At the MACE-MPA-0 (machine-learned potential) level, ZrHfN2O (I4mm, No. 107) shows an isotropic shear modulus μ (Hill approximation) of 30.47 GPa, a Hill-averaged Young's modulus of 84.69 GPa, a single-crystal elastic constant C11 of 147.8 GPa, a single-crystal elastic constant C12 of 125.6 GPa, a single-crystal elastic constant C13 of 101.2 GPa and a single-crystal elastic constant C33 of 202.5 GPa. According to LDA, a (100) thin film of AlB2P2As (about 9 Å thick, orientation given in the ordered crystal's axes, with nitrogen in place of the outermost arsenic) has a density of states within about 0.2 eV of the Fermi energy of 0.128 states/eV per atom.